Relaxed structures from a DFT study of amorphous Ni36Al54N10; melt-quenched

They can include metastable forms, forms that only their symmetry keeps from distorting, and reference structures, such as a clean host or a free molecule. Many lattices were held, and may come from another functional. Learned potentials proposed many of the starting structures, and made any amorphous part.

A cell of the glass (76 Al, 14 N and 50 Ni atoms), relaxed in PBEsol with its volume free:
140
Lattice="12.0803 0 0 0 12.0803 0 0 0 12.0803" pbc="T T T"
N 4.839 9.374 0.015
Ni 11.141 7.593 0.215
Al 7.21 4.084 0.504
Ni 0.032 1.659 0.686
Al 10.045 5.542 0.663
Al 9.839 0.684 0.779
Ni 9.828 3.097 0.822
Al 3.186 6.29 0.848
Al 1.345 11.699 0.822
Ni 1.576 8.112 0.889
N 3.219 11.352 1.035
Al 5.267 7.899 1.129
Al 5.088 10.975 1.11
Al 2.382 2.281 1.154
N 7.21 7.935 1.264
Al 4.663 4.146 1.414
Ni 9.555 10.331 1.377
Al 0.601 6.08 1.646
Al 9.229 7.948 1.573
Ni 7.053 0.009 1.742
Al 11.734 9.448 1.714
Al 11.983 3.559 2.096
Al 8.052 2.064 2.167
N 9.114 6.142 2.328
Al 7.163 6.234 2.308
Al 7.402 9.667 2.263
Ni 11.491 11.733 2.266
Ni 2.443 4.398 2.418
Al 5.42 1.583 2.747
Al 9.147 4.3 2.833
Al 3.271 11.697 2.921
Ni 6.604 3.894 2.95
Ni 4.554 6.395 3.025
Al 2.935 8.448 2.991
Ni 10.455 1.833 3.081
Al 0.936 1.1 3.169
Ni 0.492 7.889 3.26
Ni 1.406 10.299 3.334
Al 9.27 11.672 3.267
Ni 3.181 2.021 3.486
Ni 5.764 10.911 3.579
Al 10.465 6.711 3.705
Ni 9.509 9.099 3.676
Ni 0.19 5.199 3.795
N 6.472 6.878 3.895
Al 4.3 4.12 4.055
Al 2.261 6.131 4.1
Al 5.434 8.465 4.168
Al 11.413 10.368 4.245
Ni 8.377 2.832 4.458
Al 7.123 0.626 4.61
Al 1.639 3.441 4.737
Ni 3.669 10.088 4.69
Al 10.799 3.642 4.785
Al 7.711 10.015 4.846
Ni 5.909 2.612 5.011
N 9.451 7.563 5.003
Al 4.306 0.574 5.057
Ni 12.065 1.686 5.215
Ni 6.019 5.397 5.211
Al 7.706 7.133 5.346
Al 9.761 1.057 5.409
Ni 3.496 7.54 5.488
Al 1.087 8.385 5.476
Al 1.888 11.284 5.606
Ni 9.691 10.743 5.807
N 6.743 8.725 5.935
Al 8.492 4.535 6.11
Al 11.974 5.593 6.108
Ni 3.668 2.98 6.169
Al 5.544 10.345 6.176
N 0.87 0.526 6.507
N 10.323 4.714 6.538
Al 10.368 8.324 6.488
Al 3.847 5.354 6.553
N 12.017 7.385 6.615
Ni 7.796 2.046 6.695
N 1.147 9.877 6.757
Ni 10.177 2.812 6.925
Al 5.529 7.461 6.944
Al 11.678 11.188 6.859
Al 5.523 1.358 7.15
Al 3.012 9.263 7.062
Al 7.89 11.766 7.08
Al 6.212 3.864 7.161
Ni 3.972 11.569 7.237
Al 2.447 1.159 7.457
Ni 7.349 6.03 7.575
Al 7.569 9.186 7.673
Ni 9.933 0.522 7.84
Al 11.956 1.68 7.767
N 0.675 5.006 7.792
Al 2.081 3.739 7.934
Al 1.083 6.88 8.133
Ni 3.538 7.086 8.24
Ni 9.893 9.923 8.298
Al 10.848 4.675 8.39
Ni 4.813 9.23 8.546
Ni 6.126 11.202 8.455
Al 0.614 9.639 8.593
N 1.398 2.151 8.703
Ni 4.421 3.388 8.672
Al 8.876 2.411 8.818
Ni 6.809 1.41 9.134
Al 5.484 5.612 9.05
Al 9.02 7.349 9.106
Ni 6.525 7.696 9.268
Al 3.218 10.783 9.323
Al 4.541 0.902 9.487
Ni 11.372 7.971 9.602
Al 11.268 11.59 9.594
Al 8.542 11.911 9.663
Ni 0.802 4.805 9.757
Ni 2.168 8.413 9.881
Al 3.112 5.356 10.036
Ni 7.861 9.65 9.991
Al 6.387 3.439 10.194
Ni 7.584 5.59 10.374
Ni 10.488 5.858 10.402
Al 1.171 1.477 10.477
Al 4.395 7.792 10.509
Ni 1.372 11.176 10.498
Ni 10.547 1.599 10.628
Al 5.702 10.157 10.571
Al 9.177 3.927 10.789
Al 3.761 2.938 11.018
Al 9.905 9.391 11.045
Al 0.83 6.621 11.096
Al 0.404 9.276 11.264
Ni 8.172 1.684 11.359
Al 11.735 3.683 11.426
Al 7.438 7.7 11.442
Ni 3.388 0.495 11.511
Ni 5.37 5.963 11.61
Al 5.879 1.256 11.912
Al 7.903 11.053 11.931
Ni 11.322 11.252 11.908
N 5.465 3.23 11.993
Ni 1.944 4.399 11.98
Al 2.972 9.779 11.99

A cell of the glass (76 Al, 14 N and 50 Ni atoms), relaxed in PBEsol with its volume free:
140
Lattice="12.0869 0 0 0 12.0869 0 0 0 12.0869" pbc="T T T"
N 1.979 0.587 0.45
Al 9.809 1.371 0.397
Ni 0.84 8.066 0.379
Al 7.925 11.649 0.445
Ni 5.311 11.818 0.399
Al 10.496 4.034 0.486
Ni 1.073 3.995 0.657
N 0.046 9.924 0.715
Al 4.673 5.57 0.823
Al 10.506 10.936 0.768
Al 2.037 6.133 0.915
Al 3.092 8.507 1.255
Al 9.399 6.508 1.412
Al 3.232 11.362 1.533
Ni 6.977 6.447 1.574
Al 6.206 3.616 1.692
Ni 3.637 3.412 1.778
Ni 8.424 4.316 1.907
Al 7.597 8.856 1.868
Ni 7.406 1.508 1.953
Al 1.726 1.705 2.029
N 3.536 6.734 1.964
Ni 5.131 9.771 1.956
Al 5.031 1.344 2.158
Ni 11.714 2.873 2.227
Al 0.888 9.901 2.413
Al 0.044 7.225 2.473
Ni 9.269 11.963 2.472
Al 5.182 7.407 2.668
Al 9.502 2.307 2.795
Al 6.686 11.338 2.783
N 10.442 6.587 2.968
Al 1.591 4.316 3.065
Al 11.623 0.641 3.344
Al 10.312 4.76 3.28
Ni 2.992 9.646 3.365
N 11.808 8.88 3.469
N 1.166 6.128 3.552
Ni 1.883 11.939 3.582
Al 7.14 5.497 3.72
Al 2.782 7.063 3.732
Al 10.497 10.324 3.673
Ni 4.451 11.722 3.761
Al 3.32 2.055 3.961
Al 4.515 4.44 4.007
Ni 7.008 7.917 4.006
Ni 7.77 3.203 4.098
Al 5.15 9.457 4.341
Al 8.038 0.763 4.397
Al 10.413 7.745 4.428
Ni 5.712 1.856 4.55
Al 11.881 3.094 4.659
N 9.483 9.275 4.837
Ni 4.99 6.622 5.009
N 10.831 4.578 5.1
N 11.622 1.321 5.186
Al 0.747 8.855 5.153
Al 0.344 5.683 5.256
Al 7.75 9.865 5.256
Ni 2.098 3.666 5.446
Al 2.769 10.702 5.502
Ni 0.034 11.318 5.489
Al 1.386 1.199 5.616
Ni 6.429 4.306 5.748
Ni 3.111 8.325 5.673
Ni 3.717 0.732 5.815
Al 9.052 4.6 5.82
N 11.717 7.351 5.758
Al 5.935 11.86 5.899
Al 10.075 0.903 6.13
Al 7.165 6.652 6.131
Al 3.084 5.811 6.226
Al 4.413 3.066 6.349
Al 10.183 10.135 6.417
Al 7.494 2.243 6.583
Al 5.158 8.686 6.751
N 8.369 10.134 7.07
Ni 1.283 7.099 7.21
Ni 2.447 2.126 7.448
Ni 5.03 5.335 7.448
Ni 0.229 9.718 7.43
Ni 1.89 11.786 7.432
Al 11.054 7.579 7.543
Al 1.175 4.344 7.673
Al 8.415 8.371 7.744
Ni 9.142 6.112 7.828
Al 2.459 9.311 7.874
Ni 11.263 11.748 7.873
Al 4.365 0.085 7.98
Ni 6.476 10.252 7.994
Al 12.037 1.893 8.106
Al 10.229 3.93 8.139
Ni 3.71 7.289 8.099
Al 7.2 4.918 8.178
Ni 9.536 1.616 8.267
Ni 5.851 3.019 8.263
Ni 6.297 7.463 8.294
Ni 6.73 0.774 8.422
Al 8.697 11.408 8.5
Al 3.717 3.617 8.911
Ni 11.525 5.763 9.04
Al 1.963 6.354 9.415
Al 10.927 9.885 9.353
Al 1.991 1.115 9.511
N 2.092 4.423 9.506
Al 4.764 8.974 9.476
Ni 1.168 10.819 9.478
Al 7.785 2.747 9.565
Ni 9.734 7.765 9.691
Ni 0.263 8.035 9.692
Al 5.111 5.883 9.815
Ni 4.468 1.445 9.901
Ni 7.569 6.531 9.997
Al 7.434 8.911 10.011
Al 10.87 0.429 10.092
N 0.31 2.003 10.075
Al 6.289 11.372 10.198
Al 0.398 3.913 10.304
Al 9.521 5.305 10.316
Ni 10.053 2.867 10.419
Ni 8.446 0.709 10.499
Al 3.461 11.369 10.48
Al 2.183 9.044 10.678
Ni 9.124 10.25 10.884
Ni 5.175 3.71 11.138
Ni 3.533 7.149 11.126
Al 2.903 4.402 11.285
Al 11.826 6.207 11.493
Al 6.317 1.635 11.573
Al 10.742 8.616 11.746
Ni 4.312 9.644 11.714
Al 7.22 5.116 11.753
Al 5.894 7.66 11.846
Al 0.843 11.295 11.75
Ni 8.411 7.894 11.948
N 11.357 0.332 11.961
Al 3.551 1.706 12.038
Al 0.392 1.849 11.98
Ni 8.156 2.977 11.962
Ni 6.658 9.84 12.029

A cell of the glass (76 Al, 14 N and 50 Ni atoms), relaxed in PBEsol with its volume free:
140
Lattice="12.1287 0 0 0 12.1287 0 0 0 12.1287" pbc="T T T"
Al 7.201 8.703 0.036
Al 8.436 2.937 0.066
Ni 9.548 8.72 0.384
Al 11.56 9.884 0.408
Al 0.927 6.848 0.471
Al 5.613 1.752 0.645
Al 3.759 5.102 0.672
Ni 10.835 2.935 0.823
Ni 6.276 4.886 0.85
Al 6.155 11.154 0.793
N 4.525 0.122 1.027
Al 10.671 0.493 0.982
Ni 2.601 3.198 0.972
Al 5.298 7.191 0.959
Al 8.522 6.6 1.134
Ni 7.846 0.788 1.163
Ni 0.837 1.375 1.566
Ni 3.314 9.228 1.625
Al 1.608 11.004 1.629
Al 3.271 1.311 1.908
Al 10.213 4.853 2.12
Ni 0.809 8.634 2.123
Ni 4.945 3.233 2.233
Ni 5.793 9.177 2.202
Al 10.743 7.728 2.3
Al 0.582 3.795 2.375
Al 2.764 6.967 2.363
Al 9.799 10.425 2.353
Al 8.89 2.413 2.64
Ni 0.417 6.188 2.643
Al 8.102 8.678 2.718
Al 4.359 11.181 2.744
Ni 11.817 11.495 2.79
Ni 4.817 5.539 2.852
Ni 7.346 11.157 2.95
Al 7.17 4.554 3.193
Al 6.348 1.362 3.33
Al 2.938 3.925 3.326
Al 11.395 1.727 3.414
Ni 9.424 0.3 3.48
Ni 8.822 6.449 3.496
Al 6.315 7.097 3.699
Al 1.533 0.341 3.934
Al 3.985 8.838 3.918
Ni 1.827 9.977 3.851
Ni 11.47 9.433 4.081
Ni 3.837 1.394 4.222
Ni 9.447 4.003 4.26
Al 11.051 5.8 4.382
Al 1.029 7.593 4.521
Al 5.14 3.604 4.614
Al 6.527 9.603 4.567
Ni 1.369 2.534 4.668
Ni 1.211 5.06 4.651
Ni 9.034 10.06 4.657
Ni 5.393 11.638 4.824
Al 3.705 6.273 4.932
Al 11.063 11.668 5.167
Al 7.71 11.94 5.248
Ni 7.364 3.17 5.341
Al 9.984 7.974 5.307
Al 9.414 1.824 5.362
Al 3.152 11.143 5.416
Al 11.528 3.565 5.495
Ni 6.147 5.532 5.64
Ni 7.614 7.784 5.679
Ni 3.14 4.242 5.841
Al 8.625 5.619 5.79
Ni 5.225 7.853 5.818
Ni 2.897 8.698 6.039
Al 0.745 9.718 6.035
Al 5.791 1.38 6.07
N 1.139 7.771 6.465
Ni 1.473 0.374 6.644
Al 3.106 2.01 6.551
Ni 11.513 1.533 6.717
Ni 10.557 9.842 6.68
Ni 10.981 5.616 6.823
Al 5.144 9.985 6.805
Al 1.441 5.922 6.926
Ni 9.344 12.046 6.945
Ni 5.091 3.412 6.977
Ni 9.449 3.555 6.961
Al 8.113 9.787 7.021
Ni 1.233 3.451 7.071
Ni 4.167 12.121 7.31
Al 7.192 4.259 7.529
Ni 9.257 7.746 7.611
Al 6.694 6.85 7.737
Al 11.7 7.862 7.66
Al 7.969 1.793 7.837
Al 3.743 7.519 7.808
Ni 6.714 11.745 7.795
N 0.281 9.996 7.884
Al 2.333 10.537 8.003
Al 11.544 11.693 8.181
Al 11.385 3.569 8.303
Al 3.214 4.28 8.304
N 6.417 2.83 8.466
Al 9.374 5.512 8.585
N 2.569 6.142 8.604
Al 5.132 1.48 8.842
Ni 10.202 1.53 8.794
Al 1.265 1.809 8.797
N 7.454 5.516 8.893
N 5.214 7.111 8.915
Al 8.788 11.727 9.245
Al 4.896 11.024 9.405
Ni 2.967 0.29 9.534
N 12.056 7.712 9.51
Al 8.801 9.128 9.683
Al 0.205 9.527 9.766
N 4.293 4.267 9.931
Al 5.745 8.577 9.85
Al 1.369 6.66 10.034
Al 6.082 3.62 10.137
Al 4.086 6.134 10.105
Al 3.059 9.166 10.207
N 9.67 5.74 10.437
Al 10.484 7.429 10.529
Ni 6.935 10.462 10.514
Ni 10.827 11.299 10.565
Al 7.802 5.706 10.717
Al 7.012 0.726 10.844
N 5.465 1.898 10.826
Al 11.484 1.851 10.809
Al 3.676 2.759 10.947
Al 0.978 11.653 10.993
Ni 9.319 1.071 11.169
Ni 1.735 1.642 11.294
N 0.376 5.561 11.265
N 7.246 4.115 11.464
Al 10.749 4.838 11.579
Al 0.969 3.829 11.729
Ni 4.856 9.364 11.836
Al 3.48 11.471 11.764
Ni 3.184 7.376 11.888
Ni 1.664 9.427 11.987
Al 8.83 10.979 11.968
N 7.024 6.745 12.087
